{"formula": "RbScS2O8", "sg": "P-3m1", "experiment": "RbScS2O8 (phase not stated): refractive index = 1.553 (single crystal, at 589 nm, greatest principal value)", "xc": "DFT-LDA", "wavenumber of the lowest-lying optical phonon at the Brillouin zone centre (negative if imaginary) [1/cm]": -76.53, "relative permittivity εr (electronic contribution, averaged over directions)": 2.741, "directionally averaged long-wavelength refractive index": 1.656, "optical anisotropy Δn (ne − no)": -0.048}
{"formula": "Al6Pt4RhIr", "sg": "I4/mmm, #139", "xc": "PET-OMat-S (machine-learned potential)", "bulk modulus K [GPa]": 157}